## tetragonal ZrO$_{2}$, P substituting for O, substitution level 1/16
r²SCAN results
net spin magnetic moment per cell: 1 μ_B
maximum local spin moment: 0.280 μ_B

## monoclinic Ge$_{9}$Si (space group Cm), neutral Ge monovacancy (site 6 of 9), supercell of 30 atoms
PBE results
remark: doubtful
net spin magnetic moment per cell: 0.216 μ_B
maximum local spin moment: 0.012 μ_B

## tetragonal HfZrO$_{4}$ (space group I4$_{1}$/a), N substituting for O, 12.5% N substitution
r²SCAN results
net spin magnetic moment per cell: 1 μ_B

## trigonal In$_{2}$Ga$_{3}$YN$_{6}$ (space group P3m1), C substituting for N (site 1 of 6), 5.56% C substitution
PBEsol results
remark: doubtful
net spin magnetic moment per cell: 0.120 μ_B
maximum local spin moment: 0.029 μ_B